Calculated properties

- Si(111), with one H on each top Si atom, surface Si atom (bonded to 3 Si, and to F of the adsorbate; 0.1 Å below the adsorbate-free surface's top heavy atom) beside reacted XeF2 (split into Xe (with no bond to the surface), F (on Si) and HF (with H from the slab, with no bond to the surface)), coverage 0.87 per nm²: r2SCAN ΔSCF on r2SCAN+rVV10 geometries (remark: its lab check passed, but had no case like this; other products may be lower) core-level Si 2p3/2 binding energy (from the vacuum level of the adsorbate-free surface, calibrated to one measured line) 105.21 eV, core-level Si 2p3/2 binding-energy shift (relative to the substrate's own line) 1.22 eV, initial-state part of the Si 2p3/2 shift (relative to the substrate's own line) 0.86 eV, final-state (screening) part of the Si 2p3/2 shift (relative to the substrate's own line) 0.36 eV